First-principles data

Cd4SeTe3 (P4/mmm); hybrid DFT (HSE06) (remark: without LO-TO splitting); maximum zone-center phonon frequency (no LO-TO splitting): 137 1/cm